Simulation summary

- fluorinated monoclinic ZrO2(-111), with 18.0 F per nm², reaction Zr(NMe2)* + F* + Ga(NMe2)3(g) → Zr(NMe2)2* + GaF(NMe2)2(g) at a top Zr atom (originally bonded to 6 F; already out on the surface, 6.4 Å from its lattice site), in a rebuilt form of the surface, 1.33 nm² cell: HSE06-D3(BJ)//r2SCAN+rVV10 (remark: not checked against measurements; includes a rearrangement of the surface; the surface has many rebuilt forms, and lower ones may exist; the surface is metastable, as it has a lower form) reaction energy of the ligand's uptake 0.19 eV
- a-In–Ga–Zn–O with cation ratio In:Ga:Zn = 1:2:1, O atom (neighbours Ga at 1.82 Å (which has 4 O), Ga at 1.87 Å (4 O), In at 2.27 Å (6 O); 2.66 Å from the defect) at an O vacancy (charge +2; the missing O was bonded to 2 Ga and 1 Zn; nearest metals Ga at 2.5 Å, Zn at 2.7 Å, Ga at 2.7 Å, Ga at 2.9 Å and Ga at 3.1 Å): DFT (r2SCAN) (remark: not checked against measurements; a learned potential made the glass; without the cell's charged background, about 0.2 eV higher per unit of positive charge; with the core hole its sign may differ) initial-state O 1s binding energy relative to the average for oxygen in the defect-free film 0.50 eV, initial-state O 1s core-level shift (CLS) from the same atom's binding energy in the pristine structure 0.52 eV